First-principles data

DFT-LDA gives Al2CNTi4 (No. 164) (at 7.5 GPa) a Fermi-level density of states of 0.468 states/eV per atom.
GGA-PBEsol gives PbRu2HfO6 (P4/mmm) a Fermi-level density of states of 0.629 states/eV per atom.
PBE+D3 gives Ag5As (No. 155) (+0.8% biaxial strain in the (0001) plane) a Fermi-level density of states of 0.212 states/eV per atom.
DFT-LDA predicts that Zr3O (R-3c) has a Fermi-level density of states of 0.410 states/eV per atom.
GGA-PBEsol gives Au3Cu3Sn2 (No. 6) a Fermi-level density of states of 0.289 states/eV per atom.
GGA-PBE gives B1 InN a Fermi-level density of states of 0.012 states/eV per atom.
WC predicts that AsMoPRb2 (No. 71) has a Fermi-level density of states of 0.903 states/eV per atom.
r²SCAN gives BiPbPd (No. 107) (+1.5% biaxial strain in the (001) plane) a Fermi-level density of states of 0.404 states/eV per atom and a mean magnitude of the group velocity on the Fermi surface of 9.080 10⁵ m/s.